epsilon-Fe5Al8, (100) surface plane / r2SCAN / surface energy σ 1.6 J/m2
Ag2TiTe3 (C2/m), (130) surface plane / r2SCAN+rVV10 (remark: perhaps lowered by a distortion) / surface energy σ 0.2 J/m2
La5CSb3 (P6_3/mcm), (10-12) surface plane / r2SCAN / surface energy σ 0.9 J/m2
WPt2 (Cmcm), (021) surface plane / r2SCAN / surface energy σ 2.5 J/m2
AcNi2B2 (I4/mmm), (112) surface plane, ISPIN = 1 / PBEsol / surface energy σ 1.6 J/m2
TiTc2Al (Fm-3m), (210) surface / r2SCAN / surface energy σ 2.2 J/m2
CaAuH (Cmcm), (041) surface / r2SCAN / surface energy σ 0.6 J/m2
ZrBi2 (I4/mcm), (110) surface plane / r2SCAN (remark: perhaps lowered by a distortion) / surface energy σ 0.8 J/m2
Ge3Te2Se (P-3m1), (10-11) surface plane / r2SCAN+rVV10 (remark: perhaps lowered by a distortion) / surface energy σ 0.4 J/m2
K16Hg5Te8 (P4/mmm), (103) surface plane / r2SCAN+rVV10 / surface energy σ 0.3 J/m2
K2Hg (P63/mmc), (10-12) surface / r2SCAN+rVV10 / surface energy σ 0.1 J/m2
Zn4AsS2Br (I-4), (103) surface plane / r2SCAN / surface energy σ 0.5 J/m2